Simulation summary

tetragonal TiHf$_{3}$C$_{4}$ (P4/mmm) | PET-MAD-S 1.6 (machine-learned potential) | frequency of the lowest Γ-point optical mode (negative values denote imaginary frequencies) 102.0 1/cm
orthorhombic PtZrGe$_{2}$ (Pmn2$_{1}$) | PET-OMAD-S (machine-learned potential) | frequency of the lowest Γ-point optical mode (negative values denote imaginary frequencies) 57.12 1/cm
MnNiZn2 (P4/mmm) | PET-OMat-S (machine-learned potential) | frequency of the lowest Γ-point optical mode (negative values denote imaginary frequencies) 144.9 1/cm
monoclinic Al$_{2}$Ga$_{2}$InAs$_{5}$ (Cm) | PET-OMAD-S (machine-learned potential) | frequency of the lowest Γ-point optical mode (negative values denote imaginary frequencies) 49.91 1/cm
MnPdTe2 (P-3m1) | DFT (PBEsol) | frequency of the lowest Γ-point optical mode (negative values denote imaginary frequencies) 77.48 1/cm
Cd2Zn3Se2Te3 (R3m) | DFT (PBE) | frequency of the lowest Γ-point optical mode (negative values denote imaginary frequencies) 22.57 1/cm
PdNiSi2 (Pmn21) | SevenNet-0 (machine-learned potential) (remark: doubtful: it relaxed to a cell whose proportions differ from the given one's by over 8%) | frequency of the lowest Γ-point optical mode (negative values denote imaginary frequencies) 82.94 1/cm
HfWVC3 (P3m1) | PET-OMAD-S (machine-learned potential) | frequency of the lowest Γ-point optical mode (negative values denote imaginary frequencies) 101.1 1/cm
monoclinic FeAs$_{4}$ (C2/c) | DFT (PBEsol) | frequency of the lowest Γ-point optical mode (negative values denote imaginary frequencies) 68.99 1/cm
trigonal HgCdSTe (P3m1) | SevenNet-l3i5 (machine-learned potential) | frequency of the lowest Γ-point optical mode (negative values denote imaginary frequencies) 24.59 1/cm
hexagonal AlNbTiC (P-6m2) | DFT (PBE) | frequency of the lowest Γ-point optical mode (negative values denote imaginary frequencies) 87.99 1/cm
monoclinic Al$_{2}$Sc$_{3}$N$_{5}$ (C2/m) | MACE-MPA-0 (machine-learned potential) | frequency of the lowest Γ-point optical mode (negative values denote imaginary frequencies) 129.2 1/cm
hexagonal Nb$_{3}$TiC$_{2}$N$_{2}$ (P-6m2) | r2SCAN meta-GGA | frequency of the lowest Γ-point optical mode (negative values denote imaginary frequencies) 106.7 1/cm
Al3P2As (Imm2) | PET-OMat-S (machine-learned potential) | frequency of the lowest Γ-point optical mode (negative values denote imaginary frequencies) 108.3 1/cm
tetragonal MoGeSi (I4mm) | DFT-LDA | frequency of the lowest Γ-point optical mode (negative values denote imaginary frequencies) 203.5 1/cm
Cu2InAl3 (Fmm2) | PET-OMat-S (machine-learned potential) | frequency of the lowest Γ-point optical mode (negative values denote imaginary frequencies) 94.91 1/cm